bixbyite In2O3 (Ia-3), N on O's site next to a vacancy of In, charge +1, spin 1/2, on the In site with 6 O at a mean 2.19 Å, about C1 symmetry, nucleus: In with 6 O at 2.15 to 2.33 Å, 3.49 Å from the atom with the most spin; r²SCAN on HSE06 geometries (remark: this charge is never the stable one; the isotropic part lacks core polarization); isotropic ¹¹⁵In hyperfine coupling a: 22.3 MHz; axial ¹¹⁵In hyperfine coupling b (A∥ = a + 2b): 2.03 MHz